Formula & Symmetry & Functional & Mean bond length at the Ba site for 7-fold coordination [Å] & Mean bond length at the Ca site for 7-fold coordination [Å] \\
\hline
BaCaPdO3 & C2/c & r²SCAN & 2.669 & 2.627 \\
Ba3CaPd2O6 & C2, #5 & r²SCAN & 2.749 & 2.601 \\